LDA predicts that ordered Cs0.5Rb0.5AuO2 [Amm2] has an electron effective mass of 1.45 mₑ.